Calculated properties

PET-OMat-S (machine-learned potential) run on Au1 Cu6 In1 (space group No. 187) finished: elastic constant C11 = 136.5 GPa, elastic constant C12 = 139.6 GPa, elastic constant C13 = 95.73 GPa, elastic constant C33 = 198.2 GPa, elastic constant C44 = 24.84 GPa